Simulation summary

We ran DFT-r2SCAN on AlCuW in Imma, no. 74 and found that its formation enthalpy is -0.1 eV/atom. When P₄Se₂S₃ in C2/c, no. 15 is calculated with PBEsol+D3 (remark: doubtful: it includes the strain energy of another functional's geometry), the formation enthalpy is -0.1 eV/atom. When Au₅Ca in P6/mmm, no. 191 is calculated with SCAN+rVV10, the formation enthalpy is -0.5 eV/atom. We ran rVV10 on C₆H₁₂Cl₂HgN₄Te₃ in P1̄, no. 2 and found that its formation enthalpy is -0.1 eV/atom. When titanium trisulphide in Cmcm, no. 63 is calculated with HSE06+D3(BJ) (remark: doubtful: it includes the strain energy of another functional's geometry), the formation enthalpy is -1.2 eV/atom. We ran RPA@PBEsol on NiFe₂Mn in P4/mmm, no. 123 (remark: doubtful: it includes the strain energy of another functional's geometry) and found that its formation enthalpy is 0.1 eV/atom. We ran PET-OMat-S (machine-learned potential) on MnFe3Sn4 in R3 and found that its formation enthalpy is 0.2 eV/atom. We ran PET-OMat-S (machine-learned potential) on GaCd₂CuTe₄ in Pmn2₁, no. 31 and found that its formation enthalpy is -0.4 eV/atom.